Computed values

According to PBE0-D3(BJ)//ωB97X-D3(BJ), the gas-phase dissociative electron attachment e⁻ + As(iPr)3 → As(iPr)2 + iPr⁻ (remark: not checked against measurements) has a thermodynamic energy threshold E$_{thr}$ at 0 K of 2.73 eV.